Calculated properties

compound  symmetry  system  method  remark  result
amorphous phase of InGaZnO₄ (3 K/ps quench)  -  O atom (neighbours Ga at 1.85 Å (which has 4 O), Ga at 1.90 Å (4 O), In at 2.08 Å (5 O); 2.53 Å from the defect) at an O vacancy holding one H (charge +1; as H on metal; the missing O was bonded to 1 In and 2 Ga; nearest metals Ga at 1.5 Å, Ga at 2.0 Å, In at 2.5 Å, In at 3.2 Å and Ga at 3.6 Å)  LAK ΔSCF on r²SCAN geometries  not checked against measurements; a learned potential made the glass; includes a lasting rearrangement of the glass; without the cell's charged background, about 0.2 eV higher per unit of positive charge  O 1s binding energy relative to the average for oxygen in the defect-free film 0.92 eV
GaAs (gallium arsenide)  -  O_{As}-O_{As}, charge +2, atom: O with 3 Ga at 1.98 to 2.03 Å, part of the defect  HSE06 ΔSCF on r²SCAN geometries  such values missed their lab check; one k-point can split like atoms by about 0.3 eV  ΔEB(O 1s) relative to O_As (q = +1) 0.22 eV
beta-Ga2O3  C2/m  Ca on Ga's site, charge -1, on the Ga site with 6 O at 1.94 to 2.07 Å, atom: O with 2 Ga at 1.79 Å and 1 Ca at 2.16 Å, 2.2 Å from the defect  HSE06 ΔSCF on r²SCAN geometries  such values missed their lab check  O 1s core-level shift relative to the same site in the perfect crystal -1.08 eV; ΔEB(O 1s) relative to the perfect-crystal O site average -0.95 eV
rutile SnO2  P42/mnm  Sb on Sn's site, charge +1, atom: O with 1 Sb at 2.00 Å and 2 Sn at 2.11 Å, 2.0 Å from the defect  r²SCAN ΔSCF  such values missed their lab check  O 1s binding energy shift with respect to the pristine bulk 0.76 eV; initial-state O 1s binding-energy shift with respect to the pristine crystal 0.82 eV; screening contribution to the O 1s binding-energy shift with respect to the pristine crystal -0.06 eV
amorphous phase of In-Ga-Zn-O with 1:3:2 cation stoichiometry  -  O atom (of a hydroxyl; neighbours Zn at 1.99 Å (which has 5 O), Zn at 2.01 Å (4 O); H at 0.969 Å; 0.97 Å from the defect) at interstitial H (charge -1; as a hydroxyl; nearest metals Zn at 2.4 Å, Zn at 2.5 Å, Zn at 2.8 Å, In at 2.9 Å and Ga at 2.9 Å)  r²SCAN ΔSCF  a learned potential made the glass; metals trap two of the electrons, and in HSE06 such forms are almost never as stable as charge +1; without the cell's charged background, about 0.2 eV higher per unit of positive charge  O 1s binding energy relative to the average for oxygen in the defect-free film 0.85 eV
wurtzite ZnO  P63mc  Cd on Zn's site, charge 0, atom: O with 3 Zn at 1.95 to 1.96 Å and 1 Cd at 2.16 Å, 2.2 Å from the defect  r²SCAN ΔSCF  such values missed their lab check  O 1s binding energy shift with respect to the pristine bulk -0.19 eV; initial-state O 1s binding-energy shift with respect to the pristine crystal -0.11 eV; screening contribution to the O 1s binding-energy shift with respect to the pristine crystal -0.08 eV
amorphous In-Ga-Zn oxide (In:Ga:Zn = 1:2:1)  -  O atom (of a hydroxyl; neighbours Ga at 1.85 Å (which has 4 O), In at 2.11 Å (6 O); H at 1.003 Å; 1.0 Å from the defect) at interstitial H (charge +1; as a hydroxyl; nearest metals Ga at 2.5 Å, Ga at 2.5 Å, In at 2.6 Å, Ga at 2.9 Å and Ga at 3.3 Å)  HSE06 ΔSCF on r²SCAN geometries  a learned potential made the glass; without the cell's charged background, about 0.2 eV higher per unit of positive charge  O 1s binding energy relative to the average for oxygen in the defect-free film 1.00 eV
amorphous phase of In-Ga-Zn-O with 1:1:4 cation stoichiometry  -  O atom (neighbours Ga at 1.82 Å (which has 4 O), Zn at 1.92 Å (4 O), In at 2.19 Å (6 O)), defect-free, quenched sample 2  HSE06 ΔSCF on r²SCAN geometries  not checked against measurements; a learned potential made the glass  O 1s binding energy relative to the average for oxygen in the defect-free film -0.01 eV
amorphous phase of In-Ga-Zn-O with 5:1:3 cation stoichiometry  -  O atom (neighbours Ga at 1.83 Å (which has 4 O), Zn at 1.95 Å (4 O), In at 2.04 Å (6 O); 2.49 Å from the defect) at interstitial H (charge -1; as H on metal; nearest metals Zn at 1.6 Å, Zn at 1.7 Å, Zn at 2.9 Å, In at 2.9 Å and Ga at 3.0 Å)  LAK ΔSCF on r²SCAN geometries  not checked against measurements; a learned potential made the glass; usually not the lowest form at this charge; without the cell's charged background, about 0.2 eV higher per unit of positive charge  O 1s binding energy relative to the average for oxygen in the defect-free film -0.42 eV
amorphous layers of HfO₂ and SiO₂ between TiN(001) contacts with 1.7 × 10¹⁴ cm⁻² of additional oxygen  -  O atom (bonded to 3 Hf at 2.05 to 2.25 Å; 2.9 Å from the defect's centre; 4.3 Å into the amorphous HfO2 from the electrode's outer plane) at interstitial O (2.0 Å into the amorphous HfO2 from the electrode's outer plane) in a stack  PBEsol ΔSCF on r²SCAN geometries  atoms' shifts narrowly missed their lab check; one small model of the interface; includes a wider rearrangement of the stack; atoms move off their sites; the shift's zero is unsure by a few tenths of an eV  O 1s core-level shift relative to the mean binding energy 3 to 5.5 Å from the metal in defect-free amorphous HfO₂ -0.26 eV; O 1s core-level shift in the initial-state approximation, referenced to the average over sites 3–5.5 Å from the metal in defect-free a-HfO₂ -0.29 eV; final-state relaxation contribution to the O 1s BE shift relative to the average for atoms 3 to 5.5 Å from the metal in pristine amorphous HfO₂ 0.03 eV
alpha-quartz silica  -  C_{Si}-Kᵢ, charge +1, atom: O with 1 C at 1.43 Å, 1 Si at 1.66 Å and 1 K at 2.39 Å, 1.4 Å from the defect  PBEsol ΔSCF on r²SCAN geometries  such values missed their lab check  O 1s binding energy shift with respect to the pristine bulk 1.28 eV
amorphous phase of In-Ga-Zn-O with 2:1:1 cation stoichiometry  -  O atom (neighbours Ga at 1.89 Å (which has 3 O), Zn at 1.98 Å (4 O), In at 2.09 Å (5 O); 2.6 Å from the defect) at an O vacancy (charge 0; the missing O was bonded to 2 In and 1 Ga; nearest metals Ga at 1.6 Å, In at 1.7 Å, In at 2.2 Å, Zn at 3.8 Å and In at 3.9 Å)  LAK ΔSCF on r²SCAN geometries  not checked against measurements; a learned potential made the glass  O 1s binding energy relative to the average for oxygen in the defect-free film 0.04 eV
a-In-Zn-O (cation ratio In:Zn = 1:3)  -  random atom, defect-free  r²SCAN ΔSCF  not checked against measurements; a learned potential made the glass  chemical shift of the O 1s binding energy with respect to its average in the defect-free film, averaged over the 11 O atoms bound to 1 In and 3 Zn 0.02 eV; site-averaged O 1s CLS in 4-fold zinc coordination (6 sites, site BE minus mean O BE in the defect-free film) 0.22 eV; avg. ΔBE(Zn 2p) (8 sites, vs. mean Zn BE of the defect-free film) -0.05 eV; Eb(Zn 2p, lowest of 8 sites) − Eb(Zn 2p, defect-free film mean) -0.40 eV; maximum ΔEB(Zn 2p) over 8 sites, referenced to the mean for Zn in the defect-free film 0.20 eV; site-to-site variation (1σ) in the Zn 2p core-level shift across 8 sites 0.22 eV
amorphous In2O3  -  O atom (neighbours In at 2.03 Å (which has 4 O), In at 2.08 Å (6 O), In at 2.09 Å (5 O); 2.72 Å from the defect) at an O vacancy holding one H (charge +1; as H on metal; the missing O was bonded to 4 In; nearest metals In at 2.0 Å, In at 2.1 Å, In at 2.4 Å, In at 2.4 Å and In at 3.7 Å)  HSE06 ΔSCF on r²SCAN geometries  not checked against measurements; a learned potential made the glass; without the cell's charged background, about 0.2 eV higher per unit of positive charge  O 1s binding energy relative to the average for oxygen in the defect-free film 0.12 eV
hydroxylated α-Al₂O₃(0001) surface with 15.3 bridging OH groups per nm²  -  O atom (in Cl2HHfO; bonded to H and Hf; accepting an H bond from O) of the adsorbed product of the step O-HfCl3* + H2O → O-HfCl2(OH)* + HCl (earlier: HfCl4 binds at O-H and loses Cl as HCl), coverage 0.73 per nm²  HSE06 ΔSCF on r²SCAN+rVV10 geometries  not checked against measurements; the product may have lower forms  O 1s binding energy shift relative to O bonded to 2 H in gas-phase H₂O -4.15 eV
HfZrO4  Pc  Pt on Hf's site, polar orthorhombic phase, Hf and Zr in alternate (001) planes, charge -2, atom: O with 1 Pt at 1.98 Å, 1 Hf at 2.07 Å and 1 Zr at 2.12 Å, 2.0 Å from the defect  HSE06 ΔSCF on r²SCAN geometries  such values missed their lab check  O 1s core-level shift relative to the same site in the perfect crystal -0.05 eV; ΔEB(O 1s) relative to the perfect-crystal O site average -0.29 eV
clean W(110) surface  -  O atom (bonded to C, and to W of the surface; accepting an H bond from O) of intact adsorbed acetylacetone (enol), coverage 0.88 per nm²  r²SCAN ΔSCF on r²SCAN+rVV10 geometries  not checked against measurements  core-level O 1s binding-energy shift (relative to O bonded to C in gaseous Hacac, after adding the adsorbate-free surface's work function) -1.09 eV; initial-state part of the O 1s shift (relative to O bonded to C in gaseous Hacac, after adding the adsorbate-free surface's work function) 1.86 eV; final-state (screening) part of the O 1s shift (relative to O bonded to C in gaseous Hacac, after adding the adsorbate-free surface's work function) -2.95 eV
a-In-Zn-O (cation ratio In:Zn = 5:1)  -  O atom (neighbours In at 2.02 Å (which has 5 O), In at 2.09 Å (5 O), In at 2.10 Å (3 O); 2.88 Å from the defect) at an O vacancy (charge 0; the missing O was bonded to 1 In and 2 Zn; nearest metals In at 1.7 Å, Zn at 1.7 Å, Zn at 2.6 Å, In at 3.5 Å and In at 3.6 Å)  HSE06 ΔSCF on r²SCAN geometries  not checked against measurements; a learned potential made the glass  O 1s binding energy relative to the average for oxygen in the defect-free film 0.05 eV
amorphous In-Zn oxide (In:Zn = 1:2)  -  O atom (neighbours In at 2.06 Å (which has 5 O), In at 2.08 Å (4 O), In at 2.09 Å (5 O)), defect-free, quenched sample 2  LAK ΔSCF on r²SCAN geometries  not checked against measurements; a learned potential made the glass  O 1s binding energy relative to the average for oxygen in the defect-free film 0.23 eV
bare, unpassivated (001) surface of the C54 polymorph of TiSi₂  -  O atom (bonded to H and C, and to Ti of the surface) of intact adsorbed hexafluoroacetylacetone (enol), coverage 0.64 per nm²  RPBE ΔSCF on r²SCAN+rVV10 geometries  not checked against measurements; the thin slab distorts; the surface is metastable, as it has a lower form  core-level O 1s binding-energy shift (relative to O bonded to H and C in gaseous Hhfac, after adding the adsorbate-free surface's work function) -2.49 eV
amorphous phase of In-Ga-Zn-O with 3:1:2 cation stoichiometry  -  O atom (neighbours Ga at 1.85 Å (which has 4 O), In at 2.08 Å (5 O), In at 2.10 Å (6 O); 2.51 Å from the defect) at interstitial H (charge -1; as H on metal; nearest metals In at 1.8 Å, In at 2.1 Å, Zn at 2.6 Å, Ga at 3.1 Å and In at 3.2 Å)  HSE06 ΔSCF on r²SCAN geometries  not checked against measurements; a learned potential made the glass; usually not the lowest form at this charge; without the cell's charged background, about 0.2 eV higher per unit of positive charge  O 1s binding energy relative to the average for oxygen in the defect-free film -0.23 eV
amorphous phase of In-Ga-Zn-O with 4:1:1 cation stoichiometry  -  hydroxyl's O at interstitial H (charge -1; with two electrons trapped on metals)  LAK ΔSCF on r²SCAN geometries  a learned potential made the glass; without the cell's charged background, about 0.2 eV higher per unit of positive charge; some sites may ionize in a larger cell; some sites aren't minima in HSE06; some sites include a lasting rearrangement of the glass; most sites are probably less stable than at charge +1  avg. ΔBE(O 1s) (16 sites, vs. mean O BE of the defect-free film) 1.20 eV; Eb(O 1s, lowest of 16 sites) − Eb(O 1s, defect-free film mean) 0.53 eV; maximum ΔEB(O 1s) over 16 sites, referenced to the mean for O in the defect-free film 2.18 eV; site-averaged O 1s CLS in 2-fold indium coordination (3 sites, site BE minus mean O BE in the defect-free film) 1.26 eV; chemical shift of the O 1s binding energy with respect to its average in the defect-free film, averaged over the 3 O atoms bound to 2 In and 1 Zn 0.72 eV; site-averaged O 1s CLS in 3-fold indium coordination (4 sites, site BE minus mean O BE in the defect-free film) 1.38 eV
SiO₂ on (001)-oriented Si  -  O atom (bonded to 1 B at 1.37 Å and 1 Si at 1.65 Å with an angle of 131°; bonded to the added B; 2.0 Å into the amorphous SiO2 from the interface) at a Si dangling bond (backed by three O) with B in place of the Si (charge 0; 3.3 Å into the amorphous SiO2 from the interface) in a stack  r²SCAN ΔSCF on HSE06 geometries  atoms' shifts narrowly missed their lab check; one small model of the interface  O 1s core-electron binding energy shift (ΔCEBE), zeroed at the interior average of the amorphous SiO₂ film without the defect -0.34 eV
clean Rh(111) surface  -  O atom (in C4MoO4; bonded to C; O-C 1.14 Å; one of 2 alike) of reacted Mo(CO)6 (split into C4MoO4 (on Rh) and 2 × CO (on Rh)), coverage 1.01 per nm²  RPBE ΔSCF on r²SCAN+rVV10 geometries  not checked against measurements; other products may be lower; a charge-transfer final state, so the main line may lie higher  chemical shift ΔEb of the O 1s photoelectron line against C-bonded O in Mo hexacarbonyl vapour, on adding the substrate's work function before adsorption -3.05 eV